formula, space group, system, functional, result
wurtzite zinc monoselenide, "P63mc, hexagonal", -0.75% isotropic strain within the (0001) plane, PBEsol, strain along the (0001) plane normal 0.461 %
TaNb4C5, "C2/m, monoclinic", -, PBEsol, cell length a 10.43 Å; b 3.143 Å; unit cell dimension c 7.706 Å; ρ 9.251 g/cm³; average nearest-neighbor distance 2.212 Å; conventional-cell β 119.5 deg
SnSi2O6, C2, -0.8% biaxial strain in the (001) plane, PBE, E_strained − E_unstrained 0.496 meV atom⁻¹; direction-averaged in-plane stress σ_ip (positive for tension) -0.477 GPa
NaLiS2, "P63/mmc, hexagonal", +1.5% isotropic strain within the (0001) plane, HSE06@PBE, computed band gap E_g 2.09 eV
PdCoOSe, "R3m, rhombohedral", "ε_[0001] = +0.75%, uniaxial", PBEsol, mean transverse strain ε_trans -0.369 %
Li3Ge, "Fm-3m, cubic", -, PBEsol, density of states within about 0.2 eV of the Fermi energy 0.323 states/eV per atom; Fermi velocity averaged over the Fermi surface 7.674 10⁵ m/s; Hill shear modulus 25.43 GPa; Young's modulus E in the Hill approximation 61.31 GPa; elastic stiffness constant C11 48.26 GPa; elastic stiffness constant C12 27.91 GPa
FeMoSi2, "P21, monoclinic", -, PBEsol, density of states within about 0.2 eV of the Fermi energy 0.781 states/eV per atom; spin polarization near E_F 3.54 %; largest on-site spin moment 0.268 μB
cubic caesium lead bromide, "Pm-3m, cubic", +4.5% [110]/[001] shear strain, CHGNet 0.3.0+D3(BJ) (machine-learned potential), E_strained − E_unstrained 0.265 meV atom⁻¹; τ 0.048 GPa
HfZr3CN3, "Amm2, orthorhombic", "ε_[001] = -2.4%, uniaxial", PBEsol, cell volume per atom 11.7 Å^3/atom
PtPdTe4, "P2/m, monoclinic", -1% isotropic strain within the (001) plane, PBEsol, cell length a 5.061 Å; b 4.001 Å; unit cell dimension c 7.054 Å; ρ 9.440 g/cm³; average nearest-neighbor distance 2.685 Å; minimum first-shell distance around Pt 2.683 Å
HfTi3O8, "P2/m, monoclinic", -, PBE, cell length a 4.692 Å; b 3.048 Å; unit cell dimension c 9.391 Å; ρ 5.565 g/cm³; average nearest-neighbor distance 1.990 Å; conventional-cell β 90.15 deg
GeSn4C5, R3m, -, rev-vdW-DF2, ρ 6.491 g/cm³; average nearest-neighbor distance 2.120 Å; cell length a 2.876 Å; unit cell dimension c 65.09 Å; average distance from the Sn site to its first coordination shell 2.904 Å